DFT results

Compound & Symmetry & Case & Functional & Remark & Result \\
\hline
Ta12S23Br & P31m & - & HSE06+D3(BJ) & - & density of states within about 0.4 eV of the Fermi level 0.455 states/eV per atom \\
L12 AuCu$_3$ & - & Rh incorporated on the Cu sublattice, 16.7% Rh & DFT-LDA & - & density of states within about 0.4 eV of the Fermi level 0.443 states/eV per atom \\
ordered CaRhFeAs$_{1.5}$P$_{0.5}$ & C2, #5 & - & r²SCAN & doubtful: it relaxed to a cell whose proportions differ from the given one's by over 8% & density of states within about 0.4 eV of the Fermi level 0.458 states/eV per atom; energy of mixing from CaRhFeP2 and CaRhFeAs2 in the I-4m2 structure -0.632 meV/atom \\
AlZn$_7$ & P-6m2, #187 & In incorporated on the Zn sublattice (site 3 of 3), 1 in 21 & GGA-PBEsol & - & density of states within about 0.4 eV of the Fermi level 0.266 states/eV per atom \\
Bi$_3$Mg$_4$ & I-43d, #220 & neutral Mg-on-Bi antisite defect, 28-atom cell & MGGAC & - & density of states within about 0.4 eV of the Fermi level 0.282 states/eV per atom \\
IrSiTa & Pnma, #62 & Ag incorporated on the Ir sublattice, 25% Ag & r2SCAN+rVV10+SOC & - & density of states within about 0.4 eV of the Fermi level 0.417 states/eV per atom \\
D024 Pd$_3$Ti & P6$_3$/mmc, #194 & In incorporated on the Pd sublattice (site 2 of 2), 1 in 36 & BEEF-vdW & - & density of states within about 0.4 eV of the Fermi level 0.780 states/eV per atom \\
CMo$_4$N$_4$Ta & P3m1, #156 & P incorporated on the C sublattice, 1 in 4 & GGA-PBEsol & - & density of states within about 0.4 eV of the Fermi level 0.416 states/eV per atom \\
Al$_{11}$Ti$_5$ & P4mm, #99 & Pb incorporated on the Al sublattice (site 7 of 7), 1 in 22 & r2SCAN+SOC & - & density of states within about 0.4 eV of the Fermi level 0.436 states/eV per atom \\
BiGa$_2$InSb$_2$Te$_9$ & Cm, #8 & - & rev-vdW-DF2 & doubtful: the average over energy may be far from the value at the Fermi level itself, and can even change the other way & density of states within about 0.4 eV of the Fermi level 0.381 states/eV per atom \\
GaSiZr$_4$ & P4/mcc, #124 & - & HSE & - & density of states within about 0.4 eV of the Fermi level 0.613 states/eV per atom \\
In$_5$Pt$_4$Rh$_2$Sn$_3$ & Pm, #6 & - & HSE & - & density of states within about 0.4 eV of the Fermi level 0.353 states/eV per atom; energy of mixing from RhPt2Sn4 and RhPt2In4 in the R-3m structure -0.052 meV/atom \\
Ca$_2$MgNi$_4$Sb$_3$ & P-4m2, #115 & neutral Sb vacancy defect (5-fold site), 30-atom cell & r²SCAN & - & density of states within about 0.4 eV of the Fermi level 0.660 states/eV per atom \\
Hf4FePt & P4/mcc & - & GGA-PBEsol & - & density of states within about 0.4 eV of the Fermi level 1.076 states/eV per atom \\
BaCaLa & P4/nmm, #129 & - & r2SCAN+SOC & - & density of states within about 0.4 eV of the Fermi level 1.435 states/eV per atom \\
BiSb$_2$Sc$_4$ & I-42d, #122 & neutral Bi vacancy defect, 28-atom cell & r2SCAN+SOC & - & density of states within about 0.4 eV of the Fermi level 1.065 states/eV per atom \\